Computed values

## ScTiP2 (I41/amd), on the lattice of ScHfP2
r2SCAN+SOC results
electronic density of states near the Fermi level (within about 0.2 eV): 0.491 states/eV per atom

## ordered Ba0.75Ca0.25S (#123)
HSE06 results
calculated direct gap Eg,dir: 3.063 eV

## CaGe3S4 (#6), biaxial ε∥ = -2.4%, (010) plane
rVV10 results
atomic volume: 21.7 Å^3/atom

## V4N2PAs (#187)
MACE-MPA-0 (machine-learned potential) results
C44: 124.4 GPa
Poisson's ratio νH in the Hill approximation: 0.279
longitudinal sound speed in the polycrystalline material: 6.885 km/s
transverse elastic wave velocity in the polycrystal: 3.809 km/s
θD from elastic constants: 567.5 K

## In2CuAgSeS3 (#1)
AK13 results
hole eff. mass (directional harmonic avg.): 0.624 m_e

## intermetallic TiNi4Cu (#216)
TM results
ΔHf: -0.23 eV per atom

## Na6O2S (#162)
LDA results
electron band mass: 0.28 m_e

## strontium calcium hafnium oxide (SrCaHf2O6) (#26)
r2SCAN+rVV10 results
remark: doubtful: it includes the strain energy of another functional's geometry
ΔHf: -3.71 eV per atom